- cubic TaWCr$_{2}$ in Fm$\bar{3}$m, #225: DFT (PBEsol) compression modulus 272 GPa
- Si4GeSn3 in R3m: hybrid DFT (HSE06) compression modulus 62 GPa
- rhombohedral Sc$_{3}$Al$_{2}$AgSe$_{8}$ in R3m, #160: PET-MAD-S 1.6 (machine-learned potential) compression modulus 64 GPa
- Ba3MgO in Pm-3m: SevenNet-l3i5 (machine-learned potential) compression modulus 12 GPa
- TiTa2C2 in Immm: DFT (PBEsol) compression modulus 232 GPa
- orthorhombic ZrCuGaAl in Pmmm, #47: hybrid DFT (HSE06) compression modulus 116 GPa
- orthorhombic NbRuPtCu in Pmmm, #47: DFT (PBEsol) compression modulus 255 GPa
- tetragonal TaTiGe in I4/mmm, #139: hybrid DFT (HSE06) compression modulus 181 GPa
- cubic SrCaRuH$_{6}$ in F$\bar{4}$3m, #216: DFT-LDA compression modulus 61 GPa
- XA-type Mn$_{2}$FeAl: HSE12 (remark: doubtful) compression modulus 80 GPa
- tetragonal NbCd$_{2}$Ag in P4/mmm, #123: DFT (PBEsol) compression modulus 119 GPa
- SrIn3 in R-3m: DFT (PBEsol) compression modulus 33 GPa
- rock-salt BaTe in Fm$\bar{3}$m, #225: DFT (r2SCAN) compression modulus 31 GPa; vs experiment: bulk modulus = 35.8 GPa
- SrGeBr6 in Fm-3m: HISS compression modulus 20 GPa
- ZrVRu2 in P4/mmm: DFT (PBEsol) compression modulus 225 GPa
- tetragonal CsKS in P4$_{2}$/mmc, #131: SG4 compression modulus 16 GPa
- tetragonal Zr$_{3}$NbAg$_{2}$ in P4/mmm, #123: MACE-MPA-0 (machine-learned potential) compression modulus 107 GPa
- Sc4Te5Se in C2: DFT (PBEsol) compression modulus 55 GPa
- tetragonal Hf$_{2}$Mn in I4/mmm, #139: PET-OMat-S (machine-learned potential) compression modulus 116 GPa
- tetragonal Ag$_{2}$MnPbTe$_{4}$ in I$\bar{4}$2m, #121: DFT (PBEsol) compression modulus 44 GPa
- Sr2PdPtCd6 in Amm2: DFT (PBEsol) compression modulus 56 GPa
- KRb3Li2Bi2 in Pm: DFT (PBEsol) compression modulus 13 GPa
- triclinic ordered In₀.₂₅Ga₀.₂₅Al₀.₅As₀.₂₅P₀.₂₅Sb₀.₅ in P1: MACE-MPA-0 (machine-learned potential) compression modulus 57 GPa
- rhombohedral ScSiSe$_{3}$ in R$\bar{3}$, #148: rVV10 compression modulus 33 GPa
- V2WSi2 in P4/mbm: DFT (PBEsol) compression modulus 224 GPa
- orthorhombic ReMoB$_{2}$ in Amm2, #38: PET-OMat-S (machine-learned potential) compression modulus 319 GPa
- monoclinic VCdBr$_{4}$ in C2/m, #12: HSE06+D3(BJ) compression modulus 26 GPa
- tetragonal Ta$_{3}$Ru in P4/mmm, #123: DFT (r2SCAN) compression modulus 240 GPa
- NaCl-type CdS: AFQMC compression modulus 97 GPa; vs experiment: CdS (hexagonal, P63mc): bulk modulus = 59 GPa (polycrystal, 293 K)
- trigonal Hg$_{2}$Mg$_{4}$SeTe$_{5}$ in P3m1, #156: SOGGA compression modulus 40 GPa
- cubic Pd$_{7}$Sn in Fm$\bar{3}$m, #225: hybrid DFT (HSE06) compression modulus 169 GPa
- orthorhombic NbW$_{3}$ in Immm, #71: PET-OMAD-S (machine-learned potential) compression modulus 257 GPa